Computed values

1. W at a Ru site of the [-111] Σ7 (321) symmetric tilt grain boundary in RuAl with the CsCl structure, solute coverage of one atom per 1.00 nm²: RPBE (remark: not checked against measurements) energy of the solute at its most stable segregation site minus that on a substitutional site in bulk RuAl -0.57 eV